[r2SCAN] ordered Sn₀.₇₅Ge₀.₂₅ [C2, no. 5]: energy of formation = 0.08 eV per atom
[HSE06+D3] PtSn₃S₈ [P4₃32, no. 212]: energy of formation = -0.51 eV per atom
[HSE06] ordered Ga₀.₇₅Al₁.₂₅O₃ [Pm, no. 6]: energy of formation = -2.70 eV per atom
[r2SCAN] NaCl-type CaTe: energy of formation = -1.92 eV per atom [experiment: formation enthalpy -65 kcal/mol, or -1.41 eV/atom (NaCl type, 298 K)]